First-principles data

Compound, System, Functional, Remark, Result
interstitial nitrogen just below the Si/Ti-terminated (210) surface of TiSi, "axes b < c < a, the most weakly bound atom of an adsorbed layer of 10.3 N atoms/nm² (10 per cell), with the others left on the surface, most stable site up to 2.15 Å deep", rev-vdW-DF2, "the layer reconstructs the surface, and other reconstructions may be lower", lowest of the three N normal-mode frequencies in a rigid host 411 cm-1; median of the three nitrogen vibration frequencies in the rigid-lattice approximation 421 cm-1; largest of the three nitrogen vibration frequencies in the rigid-lattice approximation 730 cm-1
saddle point for N migration into the Mo(100) surface, "1.3 N atoms/nm², between its most stable site on the surface and that up to 2.15 Å deep", rev-vdW-DF2, -, frozen-host vibration frequency of the nitrogen atom for the softer of its two modes transverse to the path 602 cm-1; wavenumber ν̃ of the higher of two localised N modes across the path in a static lattice 644 cm-1
interstitial N atom beneath the W(100) surface, "1.2 N atoms/nm², most stable site up to 2.15 Å deep", rev-vdW-DF2, -, lowest of the three N normal-mode frequencies in a rigid host 403 cm-1; median of the three nitrogen vibration frequencies in the rigid-lattice approximation 412 cm-1; largest of the three nitrogen vibration frequencies in the rigid-lattice approximation 783 cm-1
additional N atom in a-W4N, "in one cell, at the highest saddle of the easiest endless path, with nearby atoms W 1.91, W 1.96, W 2.03, W 2.17 Å away", r2SCAN, "a learned potential made the glass; no mode is imaginary here, as the unstable one also moves the host", "lowest of the three normal-mode frequencies of nitrogen in a rigid host 483 cm-1; N local vibrational mode (LVM) frequency (middle of three, fixed host) 670 cm-1; highest of the three local vibrational mode (LVM) frequencies of N in the frozen host 779 cm-1"
TS for N hopping inward at the tetragonal WSi2(112) surface with Si termination, "the most weakly bound atom of an adsorbed layer of 4.8 N atoms/nm² (4 per cell), with the others left on the surface, between its most stable site on the surface and that up to 2.15 Å deep", rev-vdW-DF2, the saddle leads to a state with a displaced host atom, frozen-host vibration frequency of the nitrogen atom for the softer of its two modes transverse to the path 631 cm-1; wavenumber ν̃ of the higher of two localised N modes across the path in a static lattice 770 cm-1
interstitial N in the subsurface region of the Si/Ti-terminated C54 TiSi2(131) surface, "axes a < b < c, the most weakly bound atom of an adsorbed layer of 5.4 N atoms/nm² (4 per cell), with the others left on the surface, most stable site up to 2.15 Å deep", rev-vdW-DF2, "metastable, as a structure with a displaced host atom lies lower", lowest of the three N normal-mode frequencies in a rigid host 322 cm-1; median of the three nitrogen vibration frequencies in the rigid-lattice approximation 495 cm-1; largest of the three nitrogen vibration frequencies in the rigid-lattice approximation 667 cm-1